- gas-phase dissociative electron attachment e⁻ + Ni(CO)(CNMe) → Ni(CO) + CNMe⁻ (as loosely held pieces), CNMe: methyl isocyanide: ωB97M-V//ωB97X-D3(BJ) (remark: not checked against measurements) thermodynamic threshold (T = 0 K) 2.13 eV
- gas-phase dissociative ionization e⁻ + SnMe(SiH3) → SnMe⁺ + SiH3 + 2 e⁻: PBE0-D3(BJ)//ωB97X-D3(BJ) (remark: not checked against measurements) thermodynamic threshold (T = 0 K) 8.95 eV